Within DFT (r2SCAN), AuAgIn3Sn (space group Pmm2) is found to have a longest distance from Ag to its first shell of neighbours of 2.880 Å.